Simulation summary

DFT-r2SCAN predicts that TiTa2 in Fd-3m (on the lattice of HfTa2) (remark: doubtful; without LO-TO splitting) has a highest zone-center phonon of 223 cm-1.

Tersoff (force field) predicts that a nanosheet of BN (under an in-plane biaxial strain of +1%) (remark: without LO-TO splitting) has a highest zone-center phonon of 1603 cm-1.